Calculated properties

hexagonal perovskite BaNiO₃, arsenic incorporated on the nickel sublattice, sublattice concentration 1/6; WC (remark: doubtful: it includes the strain energy of another functional's geometry); substitution energy: -0.47 eV
triclinic In₅Ga₃Te₂Se₆ (P1, no. 1), tin incorporated on the indium sublattice (site 1 of 5), sublattice concentration 1/10; LDA (remark: doubtful: it includes the strain energy of another functional's geometry); substitution energy: 1.15 eV
tetragonal Cd₂SnGeAs₄ (I-42m, no. 121), (100) surface, 8.8-Å-thick slab; HSE06; electron affinity: 4.78 eV
orthorhombic NaSr₂Pb₂B₃N₆ (Fmmm, no. 69); WC; mean electron effective mass: 0.47 m_e
cubic NbRu₂Al (Fm-3m, no. 225), lead incorporated on the ruthenium sublattice, sublattice concentration 1/16; r2SCAN; density of states within about 0.4 eV of the Fermi level: 0.375 states/eV per atom
trigonal ordered Zr₀.₅Ti₁.₅C (P-3m1, no. 164), neutral zirconium vacancy defect, 36-atom host supercell, chemical potentials taken from the elemental phases; HSE06 (remark: doubtful: it includes the strain energy of another functional's geometry); formation energy: 5.03 eV
W₂SnS₄Se₂, two-dimensional crystal; r2SCAN; lattice constant a: 3.343 Å; lattice constant b: 17.94 Å; mean distance to the nearest neighbour: 2.465 Å; height between the outermost atoms: 3.444 Å; mean distance from S to its 3 nearest neighbours: 2.501 Å
cubic CoRh₂Se₄ (Fd-3m, no. 227); PBEsol; formation energy: -0.38 eV/atom
monoclinic Au₄Cu₂Zn₃ (C2/m, no. 12), (001) surface, 17.7-Å-thick slab; PBEsol; surface energy: 1.03 J/m2
cubic CrPt₆Cu (Fm-3m, no. 225), neutral copper vacancy defect, supercell of 32 atoms; PBEsol+SOC; density of states within about 0.4 eV of the Fermi level: 1.110 states/eV per atom; largest spin moment on one atom: 2.510 μB; largest orbital moment on one atom, in size: 0.090 μB
rhombohedral Pt₂Sn₃ (R-3c, no. 167), lead incorporated on the tin sublattice, sublattice concentration 1/18; r2SCAN; lattice constant a: 6.839 Å; lattice constant c: 17.08 Å; mean distance from the doped site to its 4 nearest neighbours: 2.796 Å; change in volume per atom: 0.551 %
monoclinic TiCoNi₂Si₂ (P2₁/m, no. 11); HSE06; computed band gap: 0.00 eV